Computed values

Calculations on an N atom (bonded to N, and to Si and 2 Ti of the surface; one of 2 alike) of intact adsorbed N2 on TiSi₂(001) (Strukturbericht C54, clean surface) (coverage 0.64 per nm²) with r²SCAN on r²SCAN+rVV10 geometries (remark: the thin slab distorts; the surface is metastable, as it has a lower form; a bond of the surface opens) yield a net Bader charge of the nitrogen atom in the ground state of -1.28 e, a Bader charge of N with the core hole (hole charge included) of -1.14 e and an adsorbate Bader electron gain in the core-hole state (overstates charge transfer) of 0.71.
Calculations on an O atom (bonded to 3 In and 1 Zn; 3.43 Å from the defect) at an O vacancy (charge +2; the missing O was bonded to 3 In and 1 Zn; nearest metals In at 2.2 Å, Zn at 2.3 Å, In at 2.4 Å, In at 2.6 Å and Ga at 3.1 Å) in amorphous InGaZnO₄ with r²SCAN (remark: such values missed their lab check; a learned potential made the glass) yield a C_Q(¹⁷O) of -3.73 MHz and an electric field gradient asymmetry parameter of 0.52.
With r²SCAN-D4/SMD//B3LYP-D4 with 12 explicit outer waters, we obtain for the reaction [Ti(OH)₄(H₂O)₂] + C₂H₄O₃ ⇌ [Ti(C₂H₃O₃)(OH)₃(H₂O)] + 2 H₂O in aqueous solution (ligand, in any protonation state: glycolate) (remark: not checked against measurements, and ωB97M-V/SMD's mean absolute error on binding constants is 1.8 log units) a log K at 25 °C of 11.2.
Calculations on the gas-phase reaction cyclo[CH(CH2CH3)CH2CH2CH2CH2] → cyclo[CH(CH2)CH2CH2CH2CH2] + CH3 with optB88-vdW//PBE0-D3(BJ) (remark: not checked against measurements) yield a reaction enthalpy at 298 K of 357.2 kJ mol⁻¹.
With transition-state theory on r²SCAN+rVV10, we obtain for RuO4 adsorbed on a full inhibitor layer of bis(dimethylamino)dimethylsilane (bound by SiMe2(NMe2)2 + H* → SiC4H12N* + C2H7N; 0.7 per nm²) on methylated a-SiO₂ slab modeling SiOCH, bearing 2.8 Si-CH₃ groups and 1.4 OH groups per nm² (1.45 nm² cell) (remark: not checked against measurements; one patch of a glass that a learned potential made; the slab may have a lower form; with estimated vibrations) an activation energy of non-dissociative desorption at 250 °C (Arrhenius) of 0.45 eV, a log10 of the pre-exponential factor for molecular desorption in s⁻¹ at 250 °C of 15.4, a decadic logarithm of the molecular desorption rate constant in s⁻¹ at 150 °C of 10.0, a decadic logarithm of the molecular desorption rate constant in s⁻¹ at 250 °C of 11.1 and a decadic logarithm of the molecular desorption rate constant in s⁻¹ at 350 °C of 11.8.
Calculations on H interstitial in an amorphous In-Ga mixed oxide (In:Ga = 2:1 by moles of metal) (charge -1, as a hydroxyl whose O is bonded to Ga at 1.98 Å, In at 2.28 Å, In at 2.30 Å, with the next O 1.62 Å from H) with r²SCAN (remark: a learned potential made the glass; this method's wavenumbers just missed their lab check) yield an O-H stretching mode frequency (harmonic) of 2878 cm⁻¹, an O–H bond length of 1.009 Å and a QTAIM charge of H of 0.63 e.
Calculations on Cu vacancy hopping in fcc Cu (path: a nearest-neighbour hop) with GGA-PBEsol (remark: this method missed its lab check) yield a lowest eigenvalue of the saddle-point elastic dipole tensor relative to the orientation-averaged ground state (positive for lattice expansion) of -0.7 eV, a middle principal value of the elastic dipole difference between the transition state and the orientational average of the ground state, positive for expansion of -0.1 eV and a maximum eigenvalue of the elastic dipole difference P_saddle − ⟨P_gs⟩, with ⟨ ⟩ the average over orientations (positive = expansive) of 5.7 eV.
With transition-state theory on r²SCAN+rVV10, we obtain for the reaction Si-C + NH3 → Si-NH2 + H-C of one molecule with one Si-C bond in hydrogenated amorphous silicon carbonitride (SiCN:H) with 21% H (modelled as Si46N32C26H28) (at one 1.9 Å bond picked as typical, with the attacked Si bonded to 2 N and 2 C, and the leaving C to 2 H and 2 Si at angles of 107°, 110° and 112° to the bond) (remark: not checked against measurements; the glass is a bond-switching model; other bonds change too; this glass's gap and easiest reactions may be those of defects; may be several orders of magnitude too high; the highest of 2 saddles; includes the molecule's move from another atom, where it may react more easily; a higher saddle may lie on the way; no tunnelling or back reaction) a log10 of the first-order rate constant in s⁻¹ at 25 °C for a molecule adjacent to the bond of 1.2.
Calculations on O_N at the 180° domain wall parallel to (213̄0) in hexagonal wurtzite AlN (an IDB* with a kink every 2½ cells, whose step moves those kinks, charge +1, one defect per 123 Å² of wall) with r²SCAN on r²SCAN+rVV10 geometries (remark: not checked against measurements; uncorrected for its images' field, which can attract the wall) yield a domain-wall binding energy of the defect (positive = bound) of 0.142 eV and an absolute energy difference between the two domains of 0.000 eV.
Calculations on the reaction Mo(CO)6 → Mo(CO)5* + CO at a full inhibitor layer of butylamine (bound by BuNH2 → C4H11N*; 1.7 per nm²), less one molecule per cell, on a-Si₃N₄ with 4.3 NH₂/nm² and 4.3 NH/nm² (1.16 nm² cell) with r²SCAN+rVV10 (remark: not checked against measurements; its edge-sharing tetrahedra may be unusually reactive; one patch of a glass that a learned potential made; the slab has a lower form) yield an E_TS − E(separated reactants) of 0.56 eV, an activation barrier from the adsorbed state of 1.15 eV, a change in transition-state energy on inhibition, inhibited minus uninhibited, most favourable site on each surface of 0.02 eV, a ΔE_r for forming the adsorbed products from the non-interacting reactants of 0.07 eV and a reaction energy to the fully separated products, referenced to the separated reactants of 0.08 eV.
Calculations on gaseous YCp3(NHMe2) with PBE0-D3(BJ) yield a smallest Y-C interatomic distance, central atom to ligand of 2.675 Å, a r_max(Y–C), central atom to ligand of 2.768 Å, a d(Y-N), centre to ligand of 2.594 Å, an IAO net atomic charge on the central yttrium atom of 1.19 e and a central-atom Y charge from Bader charge analysis of 1.96 e.
Calculations on gaseous SnF(dmamp)⁺ (doublet, cation of: (1-dimethylamino-2-methyl-2-propoxo)fluorotin) with ωB97X-D3(BJ) yield a q_Hirshfeld(Sn) of 0.78 e, a q_Hirshfeld(F) of -0.25 e, a Hirshfeld charge on the 1-dimethylamino-2-methyl-2-propoxo ligand of 0.47 e, a Hirshfeld ρ_s(Sn) of 0.57, a Hirshfeld ρ_s(F) of 0.10 and a Hirshfeld spin population on the 1-dimethylamino-2-methyl-2-propoxo ligand of 0.33.
Calculations on the gas-phase reaction AsH2(OiPr) → AsH2(OH) + propene with r²SCAN-D4//PBE0-D3(BJ) (remark: not checked against measurements) yield a reaction enthalpy at 298 K of 73.0 kJ mol⁻¹.
With transition-state theory on rev-vdW-DF2//r²SCAN+rVV10 (no better than guessing on published processes), we obtain for the initial uptake of tetrakis(dimethylamido)hafnium after the inhibitor hexamethyldisilazane (100 Pa; a full layer wherever it stays) on bare W(110) surface versus an amorphous Si₃N₄ surface with 4.3 NH₂ per nm² and 4.3 NH per nm² (precursor at 10 Pa) (remark: this method missed its lab check on sticking probabilities; first steps on ideal surfaces, not a film's selectivity; one patch of a glass that a learned potential made; the slab has a lower form; this approach missed its lab check on selectivity) a log10 uptake rate on W(110) minus log10 uptake rate on Si₃N₄ at 150 °C of -9.7, a log10 uptake rate on W(110) minus log10 uptake rate on Si₃N₄ at 250 °C of -7.9 and a log10 uptake rate on W(110) minus log10 uptake rate on Si₃N₄ at 350 °C of -6.6.
Calculations on a nearest-neighbor v_{Si}–B_{Si} pair in 4H-SiC in No. 186 (on the hexagonal site of Si and the hexagonal site of Si, net spin 3 μB at charge -2 and 2 μB at charge -3, in a metastable form at charge -3) with HISS (remark: the spin is unsure; the pair isn't bound at some charges; such values missed their lab check) yield an E_em for electron capture at q = -2 (vertical, if radiative) of 0.20 eV, a vertical optical ionization energy, electron to the conduction band, initial charge state -3 of 1.01 eV, a vertical emission energy for radiative hole capture at charge state -3 of 2.67 eV and a vertical photoionisation energy for hole release from charge state -2 of 3.49 eV.
Calculations on the reaction SnCl4(g) + H* → SnCl3* + HCl(g) (exchange with a surface group; the two bonds swap partners) at a surface Si atom on H-terminated Si(111) (1.15 nm² cell) with HSE06-D3(BJ)//r²SCAN+rVV10 (remark: not checked against measurements; other bonds change too) yield an E_rxn (non-interacting reactants to non-interacting products) of -0.54 eV, a reaction energy ΔE from non-interacting reactants to adsorbed products, desorption not included of -0.82 eV and a desorption energy of the gas-phase product of 0.28 eV.
Calculations on a Si dangling bond (backed by three Si, a model of the Pb1 centre) with added H near the interface of (001) silicon with a Si₄O₅N₂ overlayer (1.1 Å into the Si from interface 2) with r²SCAN (remark: one site in one model; a lower structure may be missing; the same calculation in HSE06 missed its lab check) yield a passivation reaction energy ΔE_r (products minus reactants, H₂ molecules as the atom reservoir, E_F at mid-gap of Si) of -1.01 eV.
With rev-vdW-DF2, we obtain for Cr_Mo in free-standing monolayer 2H-MoSe₂ (remark: its spin or shape changed in this method; such values missed their lab check) an ε(0/1-) − E_v of 1.54 eV, an E_c − ε(0/1-) of -0.05 eV, an ε(0/-1) − E_vac of -3.99 eV, an ε(1-/2-) − E_v of 2.38 eV, an E_c − ε(1-/2-) of -0.89 eV and an ε(-1/-2) − E_vac of -3.15 eV.
With DFT-LDA, we obtain for AlN:Zn (rock salt, 6.25 cation% Zn, 2.08% of N sites vacant for charge compensation) (stress-free, one quasi-random Al45Zn3N47 cell) (remark: the same calculation in r2SCAN+rVV10 missed its lab check) an energy relative to the wurtzite-type (B4) structure of 187.6 meV per formula unit.
Calculations on the gas-phase reaction Hf(CH3)2Cp2 + cyclo[NHSiH2NHSiH2] → Hf(cyclo[NSiH2NHSiH2])(CH3)2Cp + CpH (second reactant: a molecular model of a silazane ring of two Si; surface modeled: silicon nitride) with ωB97M-V//ωB97X-D3(BJ) yield a transmission coefficient κ (Eckart tunneling, highest TS, 100 °C) of 3.2, a transmission coefficient κ (Eckart tunneling, highest TS, 200 °C) of 2, a transmission coefficient κ (Eckart tunneling, highest TS, 300 °C) of 1.6 and a transmission coefficient κ (Eckart tunneling, highest TS, 400 °C) of 1.4.
With GGA-PBEsol, we obtain for t-ZrO₂:Mg (P42/nmc) with 6.25% Mg on the cation sublattice and 3.12% charge-compensating V_O on the O sublattice (clamped to the polar phase's (111) plane at 0% biaxial strain, in its own lowest orientation, one quasi-random Zr30Mg2O62 cell) (remark: the same calculation in r2SCAN+rVV10 missed its lab check) a mean static k value at fixed strain of 41.0, a static ε^S_33 in the film frame, fourfold axis at ~55° to the film normal of 40.7, an ε_min^S (static, smallest principal value) of 22.0, a second-largest principal static permittivity at constant strain of 46.6 and a highest principal component of the static clamped-strain permittivity of 54.4.
Calculations on a Ga atom (bonded to 4 O; 3.57 Å from the defect) at an O vacancy (charge 0; the missing O was bonded to 3 Ga; nearest metals Ga at 1.4 Å, Ga at 1.6 Å, Ga at 2.3 Å, Ga at 3.4 Å and Zn at 3.4 Å) in amorphous gallium zinc oxide with an atomic Ga:Zn ratio of 2:1 with r²SCAN (remark: not checked against measurements; a learned potential made the glass; with the core hole its sign may differ) yield an initial-state contribution to the Ga 1s binding energy shift from the average over Ga atoms in the defect-free film of -0.25 eV and a Ga 1s binding energy shift in the initial-state approximation, relative to the same atom without the defect of -0.07 eV.
Calculations on the reaction Al(acac)Cl2* → Al(acac)Cl* + Cl* on Al/Ir-terminated IrAl(110) (acac: acetylacetonate) with r²SCAN+rVV10//rev-vdW-DF2 (remark: the same calculation in rev-vdW-DF2 missed its lab check) yield an activation energy from the adsorbed reactant of 0.36 eV and a saddle-point energy with respect to the gaseous reactant of -1.79 eV.
Calculations on the Σ7 (0001) twist grain boundary in hcp Re with PBEsol + Landauer transport (remark: the same calculation in r2SCAN missed its lab check) yield a resistance–area product (RA) of 0.565 fΩ m², a 1 − T̄ (T̄ = mean electron transmission probability) of 46.4 % and an area-normalised Landauer conductance, G/A of 0.8212 ×10¹⁵ S/m².